Q: What does TASK on r2SCAN geometries give for SnO2 (P42/mnm) with I on 2.08% of the O sites (1.1×10²¹ cm⁻³) (periodic array of neutral dopants, at the undoped r2SCAN lattice, site symmetry m, no spin-orbit coupling) (remark: the same calculation in HSE06 missed its lab check; another form is close in energy, and other methods may prefer it)?
A: The m*_e,opt is 0.415 m₀ and the unscreened plasma frequency is 1.95 eV.

Task: estimate the HSE06 on r2SCAN geometries result for anatase TiO2 (I41/amd) with H on 3.12% of the O sites (1.8×10²¹ cm⁻³) (periodic array of neutral dopants, at the undoped r2SCAN lattice, no spin-orbit coupling) (remark: this method missed its lab check).
Answer: m*_e,opt 1.07 m₀ and unscreened plasma frequency 1.53 eV